First-principles data

DFT (r2SCAN) gives monoclinic InLi3Na2O4 (No. 5) an average electron effective mass of 0.46 m_e.
hybrid DFT (HSE06) predicts that BaZn2GeSi (I4mm) has a minimum optical phonon frequency ω_min at the Γ point (imaginary modes negative) of 43.46 cm-1.
LAK gives trigonal F6LiRbZn (No. 149) (+0.75% [0001] uniaxial strain) a theoretical Eg of 0.00 eV.
vdW-DF3-opt2 gives tetragonal Ir2LaZn2 (No. 139) a cell volume per atom of 18.4 Å³/atom.